At the GGA-PBE level, trigonal calcium cadmium zinc oxide (CaCd3Zn2O6) [P3m1] (remark: doubtful: the gap is so narrow that the bands may be crossed or inverted) shows a calculated band gap of 0.07 eV.

At the GGA-PBE level, orthorhombic iron palladium lead antimonide (FePd3Pb2Sb2) [Cmc21] shows a ΔE_f of -0.14 eV atom⁻¹.

At the r2SCAN+SOC level, trigonal MoSiC2 [P3m1] (+3% biaxial strain in the (10-10) plane) shows a mean carrier speed at the Fermi energy of 3.552 10⁵ m/s, a total energy per atom referenced to zero strain of 28.34 meV per atom and an avg. in-plane stress (+ = tension) of 12.62 GPa.

At the GGA-PBEsol level, orthorhombic KCO2 [Pbam] shows an electron band mass of 1.42 m_0.